Simulation summary

Crystal & Symmetry & Case & Functional & Remark & Result \\
\hline
polar orthorhombic (Pca21) Hf0.5Zr0.5O2 & - & (001) film at -2% biaxial strain, one quasi-random Hf16Zr16O64 cell, single domain, axis 1 the long one and 3 along the polarization as counted from fluorite & GGA-PBEsol & not checked against measurements & elastic constant C11 449 GPa; elastic constant C22 396 GPa; elastic constant C33 409 GPa; elastic constant C23 149 GPa; elastic constant C13 143 GPa; elastic constant C12 199 GPa \\
magnesium-doped ZrO$_{2}$ in the polar Pca2_1 phase, Mg on 6.25% of cation sites with compensating V_O on 3.12% of O sites & - & no applied stress, random alloy modelled by one Zr$_{30}$Mg$_{2}$O$_{62}$ SQS, single-domain, axis convention: 1 the longest axis, 3 parallel to P on the fluorite-referenced branch & r²SCAN & not checked against measurements & elastic constant C11 310 GPa; elastic constant C22 372 GPa; elastic constant C33 378 GPa; elastic constant C23 127 GPa; elastic constant C13 91 GPa; elastic constant C12 124 GPa \\
Al(111) surface, no adsorbates or surface termination groups & - & reaction RuO4 → RuO3* + O* (dissociative adsorption), surface cell area 1.10 nm² & r²SCAN+rVV10 & this method missed its lab check on barriers; a higher saddle may lie on the way; a lower path may exist; other bonds change too; the saddle covers only a later part of the step & activation barrier (from the start of the path) 0.57 eV; transition-state energy (relative to the separated reactants) -9.46 eV; reverse barrier 1.59 eV \\
hydroxylated α-cristobalite SiO$_{2}$(101) with 4.9 single silanols per nm² & - & reaction O-HfCl3* + tBuOH → O-HfCl2(OtBu)* + HCl (co-reactant's ligand exchange; following O-H* + HfCl4 → O-HfCl3* + HCl; the grafted Hf is bonded to one O and one OH of the surface), surface cell area 1.63 nm² & r²SCAN+rVV10 & - & Bader charge of the reacting Hf atom at the transition state 2.61 e; Bader charge of the reacting Cl atom at the transition state -0.69 e; Bader charge of the reacting O atom at the transition state -1.20 e; Bader charge of the reacting H atom at the transition state 0.58 e \\
monoclinic indium gallium zinc oxide InGaZnO$_{4}$ & P2/m, #10 & interstitial hydrogen paired with a zinc antisite on the gallium site (H$_\text{i}$–Zn$_\text{Ga}$), Ga and Zn ordered in rows, charge +1, spin 1/2, about C1 symmetry, nucleus: Ga with 5 O at 1.85 to 2.14 Å, 1.94 Å from the atom with the most spin & HSE & the isotropic part lacks core polarization & principal ⁶⁹Ga hyperfine value (smallest in size) -65.7 MHz; principal ⁶⁹Ga hyperfine value (middle in size) -67.7 MHz; principal ⁶⁹Ga hyperfine value (largest in size) -69.6 MHz \\
rutile TiO2 with 2 Al for Ti and 1 O vacancy in 16 formula units & - & lowest arrangement found, (001) film at -2% biaxial strain, space group Cm, the ideal rutile cell's axes a ≤ b, single domain at 0 K and fixed strain & GGA-PBEsol & the same calculation in r2SCAN+rVV10 missed its lab check; the rutile cell can't hold a distortion that may lower it; functionals disagree on whether it's polar; seems to include a switch that may be irreversible; the cell is polar, so this may be a frozen ferroelectric's response; undoped rutile TiO2 comes out much too soft & permittivity between fields of ±1 MV/cm (normal to the film) 249; polarization induced by 1 MV/cm (normal to the film, in the stiffer sense) 19.00 μC/cm²; energy density stored at 1 MV/cm (normal to the film, in the stiffer sense) 6.31 J/cm³ \\
a C dangling bond (backed by three Si) near the interface of SiO2 on the polar faces of 4H-SiC & - & 0.8 Å into the 4H-SiC from interface 2, the C face, (000-1), of 4H-SiC against SiO2, total charge +1, reaction: C-H + H on an anion → bare C + H2 & r²SCAN + harmonic transition-state theory & one path at one site in one model; only H's modes are counted; no tunnelling; the same calculation in HSE06 missed its lab check & kinetic isotope effect on the forward rate, hydrogen over deuterium (at 125 °C) 3.7; kinetic isotope effect on the forward rate, hydrogen over deuterium (at 400 °C) 1.9; kinetic isotope effect on the reverse rate, hydrogen over deuterium (at 125 °C) 1.2; kinetic isotope effect on the reverse rate, hydrogen over deuterium (at 400 °C) 1.4 \\
the gas-phase dissociative ionization e⁻ + SiMe3(OCH2CF3) → SiMe3 + OCH2CF3⁺ (rearranged) + 2 e⁻ & - & - & PBE0-D3(BJ)//ωB97X-D3(BJ) & not checked against measurements & thermochemical threshold energy at 0 K 12.80 eV \\
stack of 3 WS$_{2}$ monolayers arranged AbA, BcB, CaC from bottom to top & - & stacking listed bottom to top, anions in uppercase, symmetric dual-gate doping, electronic temperature 300 K, fixed atomic positions & r²SCAN+rVV10 & not checked against measurements & share of the carriers on layer 1 from the bottom with 3×10¹³ holes per cm² 0.21; share of the carriers on layer 2 from the bottom with 3×10¹³ holes per cm² 0.49; share of the carriers on layer 3 from the bottom with 3×10¹³ holes per cm² 0.30; share of the carriers on layer 1 from the bottom with 1×10¹³ holes per cm² 0.18; share of the carriers on layer 2 from the bottom with 1×10¹³ holes per cm² 0.54; share of the carriers on layer 3 from the bottom with 1×10¹³ holes per cm² 0.28 \\
substitutional Gd_Hf defect at the (100) 180° domain wall of Pca2_1 HfO$_{2}$ & - & no sign change of the tetragonal X$_{2}$⁻ mode, polar layers in register, net charge -1, defect at fractional position (0, 0, 0) of the nonpolar parent, wall area 51 Å² per defect & r²SCAN+rVV10 & - & shortest bond of Gd (at its best place at the wall) 2.18 Å; Bader charge of Gd (at its best place at the wall) 2.21 e; shortest bond of Gd (in its preferred domain) 2.16 Å; Bader charge of Gd (in its preferred domain) 2.20 e \\
bare Si(100) p(2×2) surface with tilted dimers & - & surface Si atom (bonded to 3 Si, and to S of the adsorbate; 0.5 Å below the adsorbate-free surface's top heavy atom) beside intact adsorbed BuSH, θ = 0.85 nm⁻² & r²SCAN ΔSCF on r²SCAN+rVV10 geometries & its lab check passed, but had no case like this & core-level Si 2p3/2 binding energy (from the vacuum level of the adsorbate-free surface, calibrated to one measured line) 104.88 eV; core-level Si 2p3/2 binding-energy shift (relative to the substrate's own line) 0.64 eV; initial-state part of the Si 2p3/2 shift (relative to the substrate's own line) 0.57 eV; final-state (screening) part of the Si 2p3/2 shift (relative to the substrate's own line) 0.07 eV \\
Si-doped brookite TiO$_{2}$ (3 Si on Ti sites per 8 f.u.) & - & single quasirandom supercell with P1 symmetry at zero stress & HSE06 on r²SCAN+rVV10 geometries & not checked against measurements; the brookite cell's phonons weren't tested & computed band gap 4.03 eV \\
bare Ru(0001) & - & reaction HfCl4 → HfCl3* + Cl* at a full inhibitor layer of benzotriazole (bound by benzotriazole → C6H5N3*; 1.9 per nm²), 1.57 nm² cell & optB88-vdW//r²SCAN+rVV10 & not checked against measurements & transition-state energy (relative to the separated reactants) -2.12 eV; activation barrier (from the adsorbed state) 0.18 eV; shift of the transition-state energy by the inhibitor (inhibited less uninhibited surface, each at its best site) 0.13 eV; reaction energy (from the separated reactants to the adsorbed products) -2.17 eV \\
gaseous WFCl⁺ & - & quartet, cation of: chlorofluorotungsten & ωB97X-D3(BJ) & - & zero-point energy 0.085 eV \\
5-layer stack of BN in Ab Ba Ac Ca Ac stacking & - & sites labeled bottom to top, uppercase for anions and lowercase for cations & rev-vdW-DF2 & not checked against measurements & valence band maximum relative to the vacuum above -5.897 eV; conduction band minimum relative to the vacuum above -1.802 eV \\
am-HfO$_{2}$ with a surface OH concentration of 6.7 per nm² & - & N atom (bonded to N, and to Hf of the surface) of intact adsorbed N2O, θ = 0.84 nm⁻² & r²SCAN ΔSCF on r²SCAN+rVV10 geometries & not checked against measurements; one small patch, and a learned potential made the glass; less sure, as electrons probably drifted into a level that the hole pulls down & core-level N 1s binding-energy shift (relative to N bonded to N in gaseous N2O) -1.91 eV; final-state (screening) part of the N 1s shift (relative to N bonded to N in gaseous N2O) -2.20 eV \\
H-transfer step from adsorbed CF$_{3}$C(O)CCOH to the Ir(211) surface, CF$_{3}$C(O)CCOH* → CF$_{3}$C(O)CCO* + H* & - & - & RPBE//rev-vdW-DF2 & not checked against measurements & reaction energy (each species adsorbed separately) -0.61 eV \\
gas-phase dissociative electron attachment e⁻ + Ru(allyl)Br(CO)2 → RuBr(CO)2⁻ + allyl & - & - & r²SCAN-D4//ωB97X-D3(BJ) & not checked against measurements & thermochemical threshold energy at 0 K -0.53 eV \\
bond cleavage in adsorbed NH$_{2}$ yielding NH* + H* on the Mo/Si termination of tetragonal MoSi$_{2}$(110) & - & - & optB88-vdW//rev-vdW-DF2 & the same calculation in rev-vdW-DF2 missed its lab check; a much lower path may exist & activation barrier from the adsorbed reactant 1.20 eV \\
RP Ba$_{3}$Zr$_{2}$O$_{7}$ & - & (001) film at +2% biaxial strain, space group Cmcm, the ideal Ruddlesden-Popper cell's axes a ≤ b, single domain at 0 K and fixed strain & r²SCAN+rVV10 with PBEsol's Born charges and ε∞ & not checked against measurements & mean static permittivity 61.4; static permittivity normal to the film 21.4; static permittivity along a 81.3; static permittivity along b 81.3; static permittivity along c 21.4 \\
formation of Ga(OH)$_{3}$(H$_{2}$O) and Sn(OH)$_{4}$ from H$_{2}$O and Sn(OH)$_{3}$(OGa(OH)$_{2}$(H$_{2}$O)) in an aqueous medium & - & solutes in molecular (undissociated) form, 1 M in pure water, implicit solvation only & PBE0-D3(BJ)/SMD//B3LYP-D4 & checked against only a few measurements & Gibbs energy of reaction at 25 °C 0.6 kJ/mol \\
BN* + * → B* + N* on Mo(321), with * a surface site & - & - & harmonic transition-state theory on RPBE//rev-vdW-DF2 & - & log10 of the forward rate constant in s⁻¹ (200 °C) -2.7; log10 of the forward rate constant in s⁻¹ (300 °C) 0.1; log10 of the forward rate constant in s⁻¹ (400 °C) 2.1; log10 of the backward rate constant in s⁻¹ (300 °C, per site at unit coverages) 4.7 \\
non-crystalline Si$_{3}$N$_{4}$ with areal densities of 4.3 fluorine atoms/nm² and 4.3 NH groups/nm² & - & etch step (*N)2SiF2 + CHF3(g) → (*N)SiF3 + *N(CHF2) (CHF3 breaking the Si-N back bond; once the site has reacted with 1 HF), fourfold-coordinated Si, initially 1.58/1.58 Å from its F neighbors and 1.72/1.74 Å from its N neighbors, 1.72 Å bond dissociates, 1.16 nm² simulation cell & rev-vdW-DF2//r²SCAN+rVV10 & not checked against measurements; one patch of a glass that a learned potential made; one site of one small amorphous model; the surface is metastable, as it has a lower form & adsorption energy before reaction (negative if bound) -0.37 eV; reaction energy (from the separated reactants to the product, at the best site found) -0.92 eV \\
NH$_{2}$ on C(100)-(2×1):H with one H per dimer carbon & - & undissociated, 0.99 molecules/nm² & RPBE-D3//r²SCAN+rVV10 & not checked against measurements & adsorption energy (negative if bound) -0.18 eV \\
gas-phase dissociative attachment (e + HfCl$_{3}$(NH$_{3}$) → NH$_{3}$ + HfCl$_{3}$⁻) & - & - & CCSD(T)//ωB97X-D3(BJ) & not checked against measurements & thermochemical threshold energy at 0 K -0.45 eV \\
gas-phase reaction Hf(MeCp)2(CH3)2 + B(OH)(OSiH3)2 → Hf(OB(OSiH3)2)(MeCp)2(CH3) + CH4 & - & second reactant: a molecular model of boron's hydroxyl; surface modeled: silica & transition-state theory with Eckart tunneling on PW6B95-D3(BJ)//ωB97X-D3(BJ) & not checked against measurements & log10 of the rate constant in cm³ molecule⁻¹ s⁻¹ (100 °C, high-pressure limit) -19.6; log10 of the rate constant in cm³ molecule⁻¹ s⁻¹ (200 °C, high-pressure limit) -19.2; log10 of the rate constant in cm³ molecule⁻¹ s⁻¹ (300 °C, high-pressure limit) -18.9; log10 of the rate constant in cm³ molecule⁻¹ s⁻¹ (400 °C, high-pressure limit) -18.7 \\
adsorbate layer of N(CH$_{3}$)$_{2}$ on Al$_{3}$Ta(110) with Al termination & - & 1.4 nm² surface supercell & r²SCAN+rVV10//rev-vdW-DF2 & not checked against measurements; lies above a mixture of thinner and denser layers in rev-vdW-DF2 & mean formation energy per adsorbate (5.0 per nm², against CH4(g), NH3(g) and H2(g)) 1.37 eV \\
face-centered cubic Au & - & ruthenium-vacancy complex (VAu–RuAu), at the energy minimum of the migration path & GGA-PBEsol & a rival form or path lies close; this method missed its lab check & lowest principal value of the elastic dipole (positive if it expands the crystal) -11.6 eV; middle principal value of the elastic dipole (positive if it expands the crystal) -11.5 eV; highest principal value of the elastic dipole (positive if it expands the crystal) -11.5 eV \\
free-standing Hf$_{0.5}$Zr$_{0.5}$O$_{2}$ slab (parent phase: polar orthorhombic Pca21, orientation: (111), cation layers: 8) & - & c-axis polarization, alternating hafnium and zirconium planes, uptake of 1 OH⁻ per 45 Å² on the positive face and as many H⁺ on the negative face & r²SCAN+rVV10 & not checked against measurements & spacing between cation layers 1 and 2 (counted from the polarization's positive face) 2.960 Å; spacing between cation layers 2 and 3 (counted from the polarization's positive face) 2.940 Å; spacing between cation layers 3 and 4 (counted from the polarization's positive face) 2.945 Å; spacing between cation layers 4 and 5 (counted from the polarization's positive face) 2.946 Å; spacing between cation layers 5 and 6 (counted from the polarization's positive face) 2.946 Å; spacing between cation layers 6 and 7 (counted from the polarization's positive face) 2.951 Å \\
amorphous InGaZnO_x (In/Ga/Zn molar ratio 5/1/3) & - & O atom (bonded to 3 In and 1 Zn; 3.78 Å from the defect) at an O vacancy holding one H (charge +1; as H on metal; the missing O was bonded to 3 In and 1 Zn; nearest metals Zn at 1.6 Å, In at 2.1 Å, In at 2.6 Å, Zn at 3.0 Å and In at 3.0 Å) & r²SCAN & such values missed their lab check; a learned potential made the glass & quadrupole coupling C_Q of ¹⁷O -1.33 MHz; field-gradient asymmetry η 0.38 \\
He + Na system (two neutral atoms in free space) & - & lowest state found, E(AB) − E(A) − E(B) & scalar-relativistic LDA & not checked against measurements & interaction energy (0.6 Å apart) 54.38 eV; interaction energy (0.7 Å apart) 36.37 eV; interaction energy (0.8 Å apart) 23.80 eV; interaction energy (0.9 Å apart) 15.37 eV; interaction energy (1 Å apart) 9.874 eV; interaction energy (1.1 Å apart) 6.337 eV \\
Si(CH$_{3}$)$_{2}$F-OSiH$_{3}$ (solvent: water) & - & starting species, no attack yet on the dash-marked bond & ωB97M-V/SMD//B3LYP-D4 & - & Si-O Wiberg bond order (bond to the leaving group) 0.74; intrinsic atomic orbital charge on the central Si 1.80 e; intrinsic atomic orbital charge on the leaving O -1.01 e; HOMO energy -10.592 eV; LUMO energy (may be a diffuse state) 0.923 eV \\